DFT results

We ran PW91 on PdNi3GeSi3 (space group Pm) (-0.75% biaxial strain in the (100) plane) and found that its mean density of states in a window of roughly ±0.2 eV centred on EF is 0.268 states/eV per atom. We ran DFT-PBEsol on Ti2MoGeSi5 (space group Cm) and found that its mean density of states in a window of roughly ±0.2 eV centred on EF is 0.413 states/eV per atom. We ran vdW-DF-C09 on NiCu2Al3 (space group Fmm2) (on the lattice of IrCu2Al3) and found that its mean density of states in a window of roughly ±0.2 eV centred on EF is 0.445 states/eV per atom. When zirconium dialuminide (space group Fddd) is calculated with DFT-PBEsol, the mean density of states in a window of roughly ±0.2 eV centred on EF is 0.826 states/eV per atom. We ran WC on ordered Hg0.5Zn0.5Al3 (space group P4/mmm) (-1.2% biaxial strain in the (110) plane) and found that its mean density of states in a window of roughly ±0.2 eV centred on EF is 0.358 states/eV per atom. We ran RPBE on Ti3Pb (space group P63/mmc) and found that its mean density of states in a window of roughly ±0.2 eV centred on EF is 1.264 states/eV per atom. We ran DFT-PBE on TiHfCN (space group P4/mmm) (+1.6% uniaxial strain along [001], other dimensions held) and found that its mean density of states in a window of roughly ±0.2 eV centred on EF is 0.321 states/eV per atom, its ⟨vF⟩ is 6.231 10⁵ m/s, its energy relative to the unstrained structure is 4.857 meV atom⁻¹ and its uniaxial stress (+ tensile, − compressive) is 8.535 GPa. We ran WC on NiAs-type MoN (space group P63/mmc) and found that its mean density of states in a window of roughly ±0.2 eV centred on EF is 0.480 states/eV per atom and its ⟨vF⟩ is 6.791 10⁵ m/s. We ran DFT-PBEsol on zirconium nitride bromide (space group Cmmm) (at 6 GPa) and found that its mean density of states in a window of roughly ±0.2 eV centred on EF is 0.252 states/eV per atom. When TiFePt2Ni4 (space group Pmmm) (on the lattice of MnFePt2Ni4) is calculated with DFT (LDA), the mean density of states in a window of roughly ±0.2 eV centred on EF is 0.688 states/eV per atom, the spin polarization near the Fermi level is -30.86 % and the highest spin magnetic moment among all atomic sites is 2.919 μ_B. When Ti2IrPtSi4 (space group Pm) (+2.25% shear strain between [010] and [100]) is calculated with r²SCAN+D3(BJ)-ATM, the mean density of states in a window of roughly ±0.2 eV centred on EF is 0.403 states/eV per atom. When BaSn3 (space group Pm-3m) is calculated with WC (remark: doubtful), the mean density of states in a window of roughly ±0.2 eV centred on EF is 0.347 states/eV per atom and the ⟨vF⟩ is 5.135 10⁵ m/s. We ran DFT-PBEsol on TaVC2 (space group P6_3mc) and found that its mean density of states in a window of roughly ±0.2 eV centred on EF is 0.605 states/eV per atom. When PbZr3C2Ge2 (space group Cmm2) is calculated with DFT-PBEsol, the mean density of states in a window of roughly ±0.2 eV centred on EF is 0.573 states/eV per atom. We ran DFT (LDA) on indium monosulfide (space group Fm-3m) and found that its mean density of states in a window of roughly ±0.2 eV centred on EF is 0.490 states/eV per atom and its ⟨vF⟩ is 7.915 10⁵ m/s. When MoReTe4 (space group P-6m2) is calculated with DFT-PBEsol, the mean density of states in a window of roughly ±0.2 eV centred on EF is 0.585 states/eV per atom, the spin polarization near the Fermi level is 22.24 % and the highest spin magnetic moment among all atomic sites is 0.431 μ_B. When W2AuAl5 (space group P4/mmm) (at 5 GPa) is calculated with DFT-PBE, the mean density of states in a window of roughly ±0.2 eV centred on EF is 0.201 states/eV per atom. When B2 ScAl (space group Pm-3m) (+2.4% biaxial strain in the (001) plane, other dimensions held) is calculated with DFT-PBEsol, the mean density of states in a window of roughly ±0.2 eV centred on EF is 0.441 states/eV per atom, the ⟨vF⟩ is 4.490 10⁵ m/s, the energy relative to the unstrained structure is 10.29 meV atom⁻¹ and the mean in-plane stress σ∥ (positive = tensile) is 3.647 GPa. When LiAg2Al (space group P4/mmm) (+1.5% biaxial strain in the (001) plane) is calculated with DFT-PBE, the mean density of states in a window of roughly ±0.2 eV centred on EF is 0.259 states/eV per atom, the ⟨vF⟩ is 11.88 10⁵ m/s and the mean in-plane stress σ∥ (positive = tensile) is 1.863 GPa. When VMo2Si6 (space group Fmmm) is calculated with TPSS, the mean density of states in a window of roughly ±0.2 eV centred on EF is 0.349 states/eV per atom. When Sc2Ag5Al (space group R-3m) (-3% uniaxial strain along [11-20]) is calculated with DFT (r2SCAN), the mean density of states in a window of roughly ±0.2 eV centred on EF is 0.566 states/eV per atom. When CaAgCoAs2 (space group I-4m2) is calculated with DFT-PBEsol (remark: not the ground state), the mean density of states in a window of roughly ±0.2 eV centred on EF is 0.742 states/eV per atom, the spin polarization near the Fermi level is -48.90 % and the highest spin magnetic moment among all atomic sites is 0.817 μ_B. When NbMoN2 (space group P63/mmc) (+3% biaxial strain in the (0001) plane) is calculated with DFT-PBE, the mean density of states in a window of roughly ±0.2 eV centred on EF is 0.378 states/eV per atom, the energy relative to the unstrained structure is 37.06 meV atom⁻¹ and the mean in-plane stress σ∥ (positive = tensile) is 17.59 GPa. When Y3Si2Cl (space group P-3m1) is calculated with DFT-PBE, the mean density of states in a window of roughly ±0.2 eV centred on EF is 0.333 states/eV per atom.